Computed values

PBE0-D3(BJ)/SMD//B3LYP-D4 with no outer waters gives the reaction [Fe(C5H7O2)(H2O)4]²⁺ + C5H7O2⁻ ⇌ [Fe(C5H7O2)2(H2O)2]⁺ + 2 H2O in aqueous solution (ligand, in any protonation state: acetylacetonate) (remark: the same calculation in ωB97M-V/SMD missed its lab check; the method's mean absolute error on like measurements is 10.0 log units) a log10 of the stability constant at 25 °C of 21.8.
r2SCAN+rVV10 gives the etch step (*Si)SiCl3 → *SiCl + SiCl2(g) (SiCl2 leaving; once the site has reacted with 2 HCl) on H-terminated Si(110) (one H per surface Si atom) (1.25 nm² cell) (remark: other bonds change too) a zero-point contribution to the activation barrier of 0.00 eV.
r²SCAN predicts that an O atom (bonded to 2 In and 1 Zn; 2.78 Å from the defect) at two interstitial H from a split H2 (charge 0; as one H on metal and a hydroxyl; the metals nearest to either H are Zn at 1.7 Å, In at 2.1 Å, Zn at 2.5 Å, Zn at 2.5 Å and In at 2.7 Å) in amorphous InGaZnO4 (cooled at 270 K/ps) (remark: not checked against measurements; a learned potential made the glass; with the core hole its sign may differ) has a ΔEB(O 1s, initial state) with respect to the pristine-film O average of -0.50 eV and a ΔEB(O 1s, initial state) with respect to the same site in the defect-free cell of 0.04 eV.
r²SCAN gives an O atom (bonded to 2 In, 1 Ga and 1 Zn; 3.29 Å from the defect) at an O vacancy (charge 0; the missing O was bonded to 2 In, 1 Ga and 1 Zn; nearest metals Ga at 2.2 Å, Zn at 2.2 Å, In at 2.3 Å, In at 2.6 Å and In at 3.0 Å) in non-crystalline In–Ga–Zn oxide with [In]:[Ga]:[Zn] = 2:1:1 (remark: such values missed their lab check; a learned potential made the glass; includes a lasting rearrangement of the glass) an electric quadrupole coupling constant C_Q of the O-17 nucleus of -2.19 MHz and a ηQ of 0.59.
harmonic transition-state theory on r2SCAN+rVV10//rev-vdW-DF2 predicts that the reaction AlH3(N(CH3)3)* → AlH3* + N(CH3)3* on Al/Ni-terminated NiAl(110) precovered with 3.0 (EtCp) per nm² (1.64 nm² cell) (remark: the same calculation in rev-vdW-DF2 missed its lab check on clean surfaces' barriers; the layer rearranges into a higher form than its reference, and a lower one may exist; any barrier to entering the layer is left out; only an estimate, as no saddle converged; may be too fast, as any rise to the separated fragments isn't counted) has a log10 of the reactive sticking coefficient at 300 °C, neglecting site blocking by the layer of -0.1.
harmonic transition-state theory on r2SCAN+rVV10//rev-vdW-DF2 gives the reaction Cu(P(CH3)3)(acac)* → Cu(P(CH3)3)* + acac* on Al-terminated θ-CuAl2(001) precovered with 5.5 CH3 per nm² (1.83 nm² cell, acac: acetylacetonate) (remark: the same calculation in rev-vdW-DF2 missed its lab check on clean surfaces' barriers; the surface itself rearranges; the layer rearranges into a higher form than its reference, and a lower one may exist; only an estimate, as no saddle converged; may be too fast, as any rise to the separated fragments isn't counted) a log10 of the reactive sticking coefficient at 300 °C, neglecting site blocking by the layer of 0.0.
optB86b-vdW on r2SCAN geometries predicts that Rh migration by the vacancy mechanism in IrSi (Pnma) (starting from Rh on Si's site and a vacancy of Si, whose lowest pair has Rh moved to Ir's site, axes b < a < c) (remark: not checked against measurements; an upper bound; activation energies built on it missed their lab check) has a migration barrier Em (∥ [010]) of 0.90 eV, an upper bound on the barrier to 3D long-range migration, Em of 2.03 eV and an E_saddle,max (solute hops) − E_min (solute–vacancy pair) of 0.32 eV.
LAK ΔSCF on r2SCAN geometries gives the O atom (of those within 4 Å) whose 1s level changes most at an O vacancy holding one H (charge +1) in non-crystalline In–Ga–Zn oxide with [In]:[Ga]:[Zn] = 3:1:1 (remark: not checked against measurements; a learned potential made the glass; some sites include a lasting rearrangement of the glass) an O 1s XPS BE shift variability between sites (1 SD, n = 24) of 0.46 eV.